Formula & Space group & System & Functional & Remark & Formation energy [eV] \\
\hline
RuS & - & neutral point defect v_Ru in a sheet, supercell of 36 atoms, under ruthenium-rich conditions & vdW-DF3-opt2 & doubtful: it includes the strain energy of another functional's geometry & 0.63 \\
rhombohedral K2TlSbCl6 & R3 & neutral point defect v_K (site 2 of 2), 30-atom supercell, referenced to the pure elements & r2SCAN meta-GGA & - & 4.33 \\
monoclinic Zr4CuN2 & P21/m & neutral point defect v_Zr (4-fold site), 28-atom supercell, referenced to the pure elements & N12 & doubtful: it includes the strain energy of another functional's geometry & 5.01 \\
cubic Ti2Rh6B & Fm-3m & neutral point defect v_Ti, 36-atom supercell, referenced to the pure elements & HSE06 hybrid DFT & doubtful: it includes the strain energy of another functional's geometry & 5.16 \\